Simulation summary

With MS1, we obtain for tantalum-site scandium in PdTa (P4/nmm) (site fraction 1/16) (remark: doubtful: it includes the strain energy of another functional's geometry) a ΔE_sub of -0.67 eV.

Calculations on a neutral titanium vacancy (14-fold site) in PtTi3O (I4/mcm) (simulation box of 40 atoms) with PBEsol yield a density of states within about 0.4 eV of the Fermi energy of 0.866 states/eV per atom.

Calculations on the (100) surface plane of CuIr2Sc3 (Cmmm) (d_slab = 4.6 Å) with PET-OMat-S (machine-learned potential) yield a specific surface energy of 1.31 J/m^2.

Calculations on selenium-site tellurium (6-fold site) in Y4Se3O2 (C2/m) (site fraction 1/9) with HSE12 yield a density of states within about 0.4 eV of the Fermi energy of 0.252 states/eV per atom.

Calculations on the (010) surface plane of Al2Cu4Ni (Cm) (d_slab = 5.4 Å) with HSE06 yield a calculated band gap Eg of 0.00 eV.

With BLYP, we obtain for C15 V2Ta (Fd-3m) (remark: doubtful: it includes the strain energy of another functional's geometry) an enthalpy of formation of -0.07 eV per atom.

With PBEsol, we obtain for the (010) surface plane of Ca4PBr5 (C2/m) (d_slab = 6.2 Å) an EA of 2.90 eV.

With r²SCAN, we obtain for neutral antisite chromium on the manganese sublattice in Cr2MnSe4 (P-1) (simulation box of 28 atoms) a net spin magnetic moment per cell of 1 μB and a maximum local spin moment of 4.177 μB.

With r²SCAN, we obtain for tin-site palladium in cubic niobium-three-tin (site fraction 1/8) a density of states within about 0.4 eV of the Fermi energy of 1.058 states/eV per atom.

With PBEsol, we obtain for Pd5YMgAsP (P4mm) a volume per atom of 16.0 Å3/atom.

With PBEsol, we obtain for SnZn2Ag2 (P4/mbm) a density of states within about 0.2 eV of the Fermi energy of 0.280 states/eV per atom.

With LDA, we obtain for the (100) surface plane of CuCo7 (Imm2) (d_slab = 4.9 Å) a net magnetic moment μ of 1.51 μ_B/atom.

Calculations on ZnCdN12 (P1) with PBEsol yield a volume per atom of 15.1 Å3/atom.

Calculations on a neutral Zn-on-Cu antisite in H6Cu3ZnO6Cl2 (P-3m1) (36-atom cell) with vdW-DF2 yield a calculated largest energy gap near the Fermi level of 1.190 eV and a calculated occupied-unoccupied gap of 0.230 eV.

Calculations on Sc9Mg3O2 (P-3m1) with LDA yield a density of states within about 0.4 eV of the Fermi energy of 0.999 states/eV per atom.

Calculations on Al3Ga2As2Sb3 (R3m) with PET-OMAD-S+D3(BJ) (machine-learned potential) (remark: without LO-TO splitting) yield an ω_max(Γ) of 366 cm⁻¹.

With r²SCAN+D3(BJ), we obtain for GaInSc4Y2C2 (I4/mmm) an enthalpy of mixing ΔH_mix from the P4/mmm end members YSc2InC and YSc2GaC of 3.499 meV/atom.

With r²SCAN, we obtain for a (100) film of BaNi2Si (about 10 Å thick, with La for the outermost Ba) a workfunction of 3.37 eV.

With PBEsol+D3(BJ), we obtain for the (110) surface of Cu2HgSiS2Se2 (Fmm2) (13.9 Å film) (remark: doubtful: it includes the strain energy of another functional's geometry) a specific surface energy of 0.92 J/m^2.

Calculations on titanium-site niobium (site 4 of 4) in Magnéli phase tetratitanium heptaoxide (site fraction 1/16) with PBEsol yield a density of states within about 0.4 eV of the Fermi energy of 0.548 states/eV per atom, a spin polarisation of the electronic states near the Fermi level of 7.85 %, a net spin magnetic moment per cell of 1.429 μB and a maximum local spin moment of 0.247 μB.

With r²SCAN, we obtain for the (10-11) surface plane of SnPd6La2 (P-3m1) (d_slab = 7.7 Å) a mean distance to the closest neighbouring atom of 2.729 Å, a slab thickness between the outermost nuclei of 6.653 Å and a smallest interatomic separation of 2.623 Å.

Calculations on sulfur-site phosphorus (next to 4 Cd) in Cd4BeS5 (I-4) (site fraction 1/15) with HSE06 yield a calculated largest energy gap near the Fermi level of 1.790 eV, a calculated occupied-unoccupied gap of 0.293 eV, a net spin magnetic moment per cell of 0.997 μB and a maximum local spin moment of 0.258 μB.

With HSE06, we obtain for Zn2CdTe3 (Cmc21) an a of 13.30 Å, a lattice parameter b of 7.683 Å, a c of 7.276 Å, a crystal density of 5.591 g/cm³, a mean distance to the closest neighbouring atom of 2.692 Å and a smallest interatomic separation of 2.663 Å.

With rMS-RPBEl, we obtain for nickel-site sodium in nickel disilicide (Fm-3m) (site fraction 1/8) a ΔE_sub of 5.02 eV.

Calculations on the (010) surface plane of Mo3Ti2Si3 (Ibam) (d_slab = 9.7 Å) with r²SCAN yield a mean distance to the closest neighbouring atom of 2.506 Å, a slab thickness between the outermost nuclei of 8.599 Å and a smallest interatomic separation of 2.424 Å.

With r²SCAN+SOC, we obtain for AlGa4Cu3La2 (P-4m2) a density of states within about 0.4 eV of the Fermi energy of 0.440 states/eV per atom.

With PBEsol, we obtain for neutral antisite lanthanum on the ruthenium sublattice (next to 3 In and 6 La) in InRuLa (P31m) (simulation box of 27 atoms) a density of states within about 0.4 eV of the Fermi energy of 0.752 states/eV per atom.

With HISS, we obtain for the (10-10) surface of FeCoSi (P-62m) (5.1 Å film) (remark: doubtful) a workfunction of 4.41 eV.

Calculations on Al2CuAgSe4 (I-42m) with LDA yield a calculated largest energy gap near the Fermi level of 0.445 eV and a calculated occupied-unoccupied gap of 0.445 eV.

With MACE-MPA-0 (machine-learned potential), we obtain for a neutral molybdenum vacancy (site 1 of 3) in VMo3S5Se3 (Pm) (24-atom simulation cell, with respect to the elemental phases) (remark: doubtful: it includes the strain energy of another functional's geometry) an energy of formation of 4.51 eV.

Calculations on titanium-site lutetium in titanium(IV) oxide-II (Pbcn) (site fraction 1/16) with LDA (remark: doubtful: it includes the strain energy of another functional's geometry) yield a ΔE_sub of 1.68 eV.

Calculations on the (001) surface plane of CuNbTe2 (P2_1/m) (d_slab = 13.8 Å) with r²SCAN yield a workfunction of 4.24 eV.